PBEsol gives Mg3Y6Al2In (Immm) a density of electronic states g(E) within roughly 0.4 eV on either side of the Fermi level of 0.630 states/eV per atom. r2SCAN+D3(BJ)+SOC gives FeTaTeSe2 (Pm) (remark: not the ground state) a density of electronic states g(E) within roughly 0.4 eV on either side of the Fermi level of 0.351 states/eV per atom, a maximum atom-resolved spin moment of 2.982 Bohr magnetons and a largest magnitude of the atomic orbital moment μL of 0.099 Bohr magnetons. r2SCAN predicts that AuZn (Pmma) (remark: doubtful) has a density of electronic states g(E) within roughly 0.4 eV on either side of the Fermi level of 0.225 states/eV per atom and a maximum zone-centre vibrational frequency of the computational cell of 169.9 cm^-1. HSEsol gives Y2MnZnC (P4/mmm) a density of electronic states g(E) within roughly 0.4 eV on either side of the Fermi level of 0.403 states/eV per atom, a spin polarization near EF of 35.23 % and a maximum atom-resolved spin moment of 3.640 Bohr magnetons. HSE06 gives CaCo2Ge2 (Fmmm) a density of electronic states g(E) within roughly 0.4 eV on either side of the Fermi level of 0.234 states/eV per atom. HSE06 gives Ag2Pd2Al3 (Imm2) (remark: doubtful: it relaxed to a cell whose proportions differ from the given one's by over 8%) a density of electronic states g(E) within roughly 0.4 eV on either side of the Fermi level of 0.271 states/eV per atom and an E_mix (ref. Ag4Al3 and Pd4Al3, both Immm) of -36.65 meV/atom. PBEsol predicts that Lu10CuAu (I4/mmm) has a density of electronic states g(E) within roughly 0.4 eV on either side of the Fermi level of 1.236 states/eV per atom, a Hill shear modulus of 30.02 GPa, an E_Hill of 75.64 GPa, a single-crystal elastic constant C11 of 86.68 GPa, a single-crystal elastic constant C12 of 37.54 GPa and a single-crystal elastic constant C13 of 36.94 GPa. r2SCAN gives Nb2Ag (P4/nmm) a density of electronic states g(E) within roughly 0.4 eV on either side of the Fermi level of 0.814 states/eV per atom and a maximum zone-centre vibrational frequency of the computational cell of 229.3 cm^-1.